compound & space group & case & theory & result \\
\hline
CuPS & #62 & (010) slab, 5.3 Å film & DFT-LDA & E$_{vac}$ − E$_{VBM}$ 5.14 eV \\
TaNi3 & P63/mmc & (0001) surface, 8.5 Å film & r²SCAN+rVV10 & γ$_{surf}$ 2.75 J m⁻² \\
F$_6$InLiRb$_2$ & #225 & Tl incorporated on the Rb sublattice, 1 in 8 & r2SCAN meta-GGA & substitutional energy 2.33 eV \\
YPd2Sn & P63/mmc & (10-10) surface, 7.8 Å film & mBEEF & electron work function 3.67 eV \\